First-principles data

Fe<sub>5</sub>Co<sub>4</sub>Ni (110) in #123 (7.9-Å-thick slab) was studied in PBEsol, where its work function equals 5.0 eV.
Within PBE, TaSi<sub>2</sub>C<sub>2</sub>Sn (11-20) in #156 (6.2-Å-thick slab) is found to have an electron affinity of 4.6 eV.